Computed values

According to r²SCAN, Al1 Bi1 Mg2 O6 (R3) (+0.8% biaxial strain in the (0001) plane) has an electron band mass of 0.43 m₀. At the DFT-LDA level, Y2CdS4 thiospinel shows an electron band mass of 0.20 m₀. At the GGA-PBEsol level, Be2 Cd1 Sn1 Te4 (C2) (remark: doubtful: the gap is so narrow that the bands may be inverted) shows an electron band mass of 0.23 m₀. At the r²SCAN level, As4 Ca1 Mg5 (P-3m1) (+2% biaxial strain in the (0001) plane) (remark: doubtful: the k-points may have missed a band edge, or a crossing of bands) shows an electron band mass of 0.41 m₀.